Simulation summary

[DFT (r2SCAN)] Ni₂O₃ (space group No. 167): volume = 9 Å³/atom
[DFT (r2SCAN)] HgZn₅Se₃S₃ (space group No. 25): volume = 22 Å³/atom